optB88-vdW//rev-vdW-DF2 gives the reaction MoCp(CO)(NO)* → MoCp(CO)* + NO* on Mo(110) (remark: the same calculation in rev-vdW-DF2 missed its lab check; an earlier saddle may be higher) an intrinsic activation energy of the surface step, from the adsorbed reactant of 0.89 eV.
DFT-r2SCAN predicts that Ga (Cmcm) (remark: not checked against measurements; the lattice has imaginary phonons at 295 K in one or more functionals) has an EPC constant λ of 1.04, a transport electron-phonon coupling constant λ_tr along a of 1.00, a λ_tr (∥ b) of 0.903, a λ_tr,c of 1.02 and an Allen-Dynes logarithmic average phonon frequency of 8.42 meV. Measurements on Ga (Cmce) find an electron–phonon coupling constant of 0.4.
r2SCAN+rVV10 gives the reaction Mg-O + H2O → Mg-OH + H-O of one molecule with one Mg-O bond in MgSiO3 with an amorphous structure (at one 3.04 Å bond picked as typical, with the attacked Mg bonded to 5 O, and the leaving O to 2 Si at angles of 77° and 149° to the bond, in the product) (remark: a learned potential made the glass; other bonds change too; the attacked bond doesn't fully break) a d(Mg–O) between the attacked and leaving atoms of 2.95 Å, a distance from the molecule-derived O to the attacked Mg site of 1.97 Å, a distance between the O of the molecule and the transferred H of 3.20 Å and a r(leaving O···transferred H) of 1.00 Å.
RPBE//rev-vdW-DF2 gives the surface reaction SiHOC(CH3)(CHC(CH3)(O))(ads) → SiOC(CH3)(CHC(CH3)(O))(ads) + H(ads) on CsCl-type RuSi(110) with Ru/Si termination (remark: not checked against measurements) a ΔE_r (each adsorbed species calculated separately) of -0.19 eV.
DFT-r2SCAN predicts that interstitial Cl in diamond cubic Si (Fd-3m) (net spin 0 μB at charge +1 and 1 μB at charge 0) (remark: depends on the cell's size; such barriers missed their lab check, and real ones can be far lower) has a Marcus activation energy for electron capture by the defect in charge state +1 of 0.01 eV.
DFT-r2SCAN predicts that a Zn atom (bonded to 4 O; 3.11 Å from the defect) at an O vacancy holding two H (charge +2; as one H on metal and a hydroxyl; the missing O was bonded to 2 In and 2 Zn; nearest metals Zn at 1.7 Å, Zn at 1.9 Å, In at 2.9 Å, In at 3.4 Å and Ga at 3.5 Å) in amorphous InGaZnO4 cooled from the melt at 270 K/ps (remark: not checked against measurements; a learned potential made the glass; includes a lasting rearrangement of the glass; without the cell's charged background, about 0.2 eV higher per unit of positive charge; with the core hole its sign may differ) has a Zn 1s binding energy shift in the initial-state approximation, relative to the Zn mean in the pristine film of -0.01 eV and an initial-state Zn 1s core-level shift (CLS) from the same atom's binding energy in the pristine structure of -0.07 eV.
DFT-PBEsol gives t-ZrO2:Gd (P42/nmc) with 12.5% Gd on the cation sublattice and 3.12% charge-compensating V_O on the O sublattice (coherent with the (001) plane of the polar phase at 0% biaxial strain, in its own most stable orientation, one SQS supercell (Zr28Gd4O62)) (remark: not checked against measurements; the tetragonal cell is distorted, and is tetragonal only on average) a shortest edge length of the pseudo-cubic unit cell of 5.099 Å, an intermediate edge length of the pseudocubic cell of 5.118 Å and a largest pseudocubic lattice parameter of 5.279 Å.
HSE06 on r2SCAN+rVV10 geometries predicts that a free-standing (110) film of 4 cation layers cut from rutile (P42/mnm) TiO2 (at -2% biaxial strain, bare) (remark: not checked against measurements; the k-mesh can miss a band edge) has an ionisation energy I (mean of top and bottom faces) of 8.65 eV, an electron affinity averaged over both surfaces of 4.91 eV and a theoretical band gap (counting any surface states) of 3.74 eV.